Simulation summary

SG4 predicts that the (101) face of BaMgCu (P4/nmm, tetragonal) (7.8 Å slab) has a calculated energy gap of 0.0 eV. HSE12 gives the point defect As_S (site 2 of 3) in a sheet of Sn5S6Se4 (site fraction 1/12) (remark: doubtful) a work function Φ of 6.6 eV.